According to SevenNet-l3i5 (machine-learned potential), CuBaPSe4 (space group I-4, no. 82) (on the lattice of BaCuPS4) has a C11 of 45.08 GPa, a C12 of 41.84 GPa, a C13 of 43.48 GPa, a C33 of 40.91 GPa and a C44 of -25.33 GPa. According to r²SCAN, Hf2TaMoGe2 (space group Pmc21) has a formation energy per atom of -0.7 eV atom⁻¹. At the PET-OMat-S+D3(BJ) (machine-learned potential) level, Ga2ClBr5 (space group Pm, no. 6) (remark: without LO-TO splitting) shows a top zone-centre optical mode of 405 cm⁻¹. At the GGA-PBEsol level, Zn3Pd2Y (space group P6/mmm, no. 191) shows an atomic volume of 17 Å^3/atom. At the r2SCAN+SOC level, La2Sc2HfZrPt4 (space group C222) (+6.75% shear strain between [100] and [001]) shows a N(E) within ~0.2 eV of EF of 0.894 states/eV per atom. According to GGA-PBEsol, Ni2Pd6Fe (space group Fmmm, no. 69) has a N(E) within ~0.2 eV of EF of 0.895 states/eV per atom, a spin polarization P close to the Fermi level of -54.09 % and a largest local spin magnetic moment μ_spin of 3.149 μB. According to MEAM (force field), Co3Ni2Mn (space group C2/m, no. 12) has an isotropic shear modulus μ (Hill approximation) of 80.32 GPa, a modulus of elasticity (Hill average) of 211.7 GPa, a Poisson's ratio (Hill) of 0.318, a polycrystalline longitudinal sound velocity of 5.892 km/s, a vt (polycrystal) of 3.045 km/s and a Debye temperature from elastic constants of 454.2 K. According to DFT-LDA, GeBi2S4 (space group I-4m2, no. 119) has a calculated energy gap of 0.0 eV. At the GGA-PBEsol level, MoRuN2 (space group R-3m, no. 166) (on the lattice of TiMoN2) shows a N(E) within ~0.2 eV of EF of 0.919 states/eV per atom and a ⟨vF⟩ of 3.323 10⁵ m/s. At the PET-OMat-S (machine-learned potential) level, PdCoNi2B4 (space group Pm) shows a formation energy per atom of -0.2 eV atom⁻¹. According to MACE-MPA-0+D3(BJ) (machine-learned potential), C6H17SbN2O5 (space group P-1, no. 2) has a formation energy per atom of -0.6 eV atom⁻¹. At the PBEsol+DMFT level, SnCo2Sc (space group P4/mmm, no. 123) (P4/mmm order with 67% unlike pairs) shows a maximum PM-phase persistent d-shell moment of 0.299 μB, a largest instantaneous d-electron local moment of 1.392 μB and a quasiparticle mass enhancement of 1.614. At the PET-OMAD-S (machine-learned potential) level, GaTi2Si (space group P6_3/mmc, no. 194) shows a C44 of 88.76 GPa and a Poisson's ratio (Hill) of 0.402. At the GGA-PBEsol level, PbBaPCl (space group R3m, no. 160) shows a lowest zone-centre optic mode frequency (negative when imaginary) of 62.23 cm⁻¹, a mean clamped-ion dielectric constant of 7.429 and a static refractive index n(0) averaged over directions of 2.726. At the SCAN level, Al3Ag2CuY3 (space group P-62m, no. 189) (remark: doubtful: it includes the strain energy of another functional's geometry) shows a formation energy per atom of -0.6 eV atom⁻¹. At the PET-OMAD-S+D3(BJ) (machine-learned potential) level, Sn3SiS4Se4 (space group P2/m, no. 10) (-0.75% biaxial strain in the (100) plane) (remark: doubtful: it relaxed to a cell whose proportions differ from the given one's by over 8%) shows an E_strained − E_unstrained of 1.243 meV/atom and an average in-plane stress (tensile positive) of -1.212 GPa.